binary-encounter-Bethe (BEB) theory on Hartree-Fock orbitals with an ωB97M-V threshold run on gaseous CH3CF=CH2, name: 2-fluoropropene (remark: not checked against measurements) finished: electron-impact TICS at 10 eV = 0.0264 Å², electron-impact TICS at 12 eV = 0.301 Å², electron-impact TICS at 15 eV = 0.698 Å², electron-impact TICS at 20 eV = 2.01 Å², electron-impact TICS at 30 eV = 4.50 Å², electron-impact TICS at 50 eV = 6.91 Å²
binary-encounter-Bethe (BEB) theory on Hartree-Fock orbitals with an ωB97M-V threshold run on gaseous dmap, name: 1-dimethylamino-2-propoxyl radical (remark: not checked against measurements) finished: electron-impact TICS at 10 eV = 0.198 Å², electron-impact TICS at 12 eV = 0.505 Å², electron-impact TICS at 15 eV = 1.39 Å², electron-impact TICS at 20 eV = 4.51 Å², electron-impact TICS at 30 eV = 9.79 Å², electron-impact TICS at 50 eV = 14.6 Å²
binary-encounter-Bethe (BEB) theory on Hartree-Fock orbitals with an ωB97M-V threshold run on gaseous HfCl3(acac), name: (acetylacetonato)trichlorohafnium (remark: not checked against measurements; Hartree-Fock's electronic state may differ from DFT's) finished: electron-impact TICS at 10 eV = 0.0302 Å², electron-impact TICS at 12 eV = 0.369 Å², electron-impact TICS at 15 eV = 2.67 Å², electron-impact TICS at 20 eV = 8.05 Å², electron-impact TICS at 30 eV = 16.2 Å², electron-impact TICS at 50 eV = 23.4 Å²
binary-encounter-Bethe (BEB) theory on Hartree-Fock orbitals with an ωB97M-V threshold run on gaseous IrCl(NH2), name: amidochloroiridium (remark: not checked against measurements; Hartree-Fock's electronic state may differ from DFT's; a ground state's spin is unsure) finished: electron-impact TICS at 10 eV = 0.146 Å², electron-impact TICS at 12 eV = 0.655 Å², electron-impact TICS at 15 eV = 2.15 Å², electron-impact TICS at 20 eV = 4.74 Å², electron-impact TICS at 30 eV = 8.20 Å², electron-impact TICS at 50 eV = 11.0 Å²
binary-encounter-Bethe (BEB) theory on Hartree-Fock orbitals with an ωB97M-V threshold run on gaseous SnMe3(CH2Ph), name: (benzyl)trimethyltin (remark: not checked against measurements) finished: electron-impact TICS at 10 eV = 0.650 Å², electron-impact TICS at 12 eV = 1.93 Å², electron-impact TICS at 15 eV = 4.45 Å², electron-impact TICS at 20 eV = 10.7 Å², electron-impact TICS at 30 eV = 19.5 Å², electron-impact TICS at 50 eV = 26.7 Å²
binary-encounter-Bethe (BEB) theory on Hartree-Fock orbitals with an ωB97M-V threshold run on gaseous ZnEt(NH2), name: amido(ethyl)zinc (remark: not checked against measurements) finished: electron-impact TICS at 10 eV = 0.164 Å², electron-impact TICS at 12 eV = 0.692 Å², electron-impact TICS at 15 eV = 1.75 Å², electron-impact TICS at 20 eV = 4.07 Å², electron-impact TICS at 30 eV = 7.45 Å², electron-impact TICS at 50 eV = 10.4 Å²
binary-encounter-Bethe (BEB) theory on Hartree-Fock orbitals with an ωB97M-V threshold run on gaseous tBuCHO, name: 2,2-dimethylpropanal (remark: not checked against measurements) finished: electron-impact TICS at 10 eV = 0.0339 Å², electron-impact TICS at 12 eV = 0.247 Å², electron-impact TICS at 15 eV = 0.929 Å², electron-impact TICS at 20 eV = 3.60 Å², electron-impact TICS at 30 eV = 8.09 Å², electron-impact TICS at 50 eV = 12.2 Å²
binary-encounter-Bethe (BEB) theory on Hartree-Fock orbitals with an ωB97M-V threshold run on gaseous AsH(NHMe)2, name: bis(methylamino)arsine (remark: not checked against measurements) finished: electron-impact TICS at 10 eV = 0.257 Å², electron-impact TICS at 12 eV = 0.980 Å², electron-impact TICS at 15 eV = 2.35 Å², electron-impact TICS at 20 eV = 5.35 Å², electron-impact TICS at 30 eV = 9.87 Å², electron-impact TICS at 50 eV = 13.6 Å²
binary-encounter-Bethe (BEB) theory on Hartree-Fock orbitals with an ωB97M-V threshold run on gaseous Si(SiH3)Cl, name: chloro(silyl)silicon (remark: not checked against measurements) finished: electron-impact TICS at 10 eV = 0.439 Å², electron-impact TICS at 12 eV = 1.01 Å², electron-impact TICS at 15 eV = 2.53 Å², electron-impact TICS at 20 eV = 5.39 Å², electron-impact TICS at 30 eV = 8.98 Å², electron-impact TICS at 50 eV = 11.2 Å²
binary-encounter-Bethe (BEB) theory on Hartree-Fock orbitals with an ωB97M-V threshold run on gaseous SeH(NH2), name: amidohydridoselenium (remark: not checked against measurements) finished: electron-impact TICS at 10 eV = 0.157 Å², electron-impact TICS at 12 eV = 0.657 Å², electron-impact TICS at 15 eV = 1.66 Å², electron-impact TICS at 20 eV = 3.24 Å², electron-impact TICS at 30 eV = 5.35 Å², electron-impact TICS at 50 eV = 6.90 Å²
binary-encounter-Bethe (BEB) theory on Hartree-Fock orbitals with an ωB97M-V threshold run on gaseous WO2S, name: dioxosulfidotungsten (remark: not checked against measurements; Hartree-Fock's electronic state may differ from DFT's) finished: electron-impact TICS at 10 eV = 0.0205 Å², electron-impact TICS at 12 eV = 0.463 Å², electron-impact TICS at 15 eV = 1.55 Å², electron-impact TICS at 20 eV = 3.84 Å², electron-impact TICS at 30 eV = 6.96 Å², electron-impact TICS at 50 eV = 9.52 Å²
binary-encounter-Bethe (BEB) theory on Hartree-Fock orbitals with an ωB97M-V threshold run on gaseous SnMeF2, name: difluoro(methyl)tin (remark: not checked against measurements) finished: electron-impact TICS at 10 eV = 0.0592 Å², electron-impact TICS at 12 eV = 0.245 Å², electron-impact TICS at 15 eV = 0.621 Å², electron-impact TICS at 20 eV = 1.95 Å², electron-impact TICS at 30 eV = 4.46 Å², electron-impact TICS at 50 eV = 6.81 Å²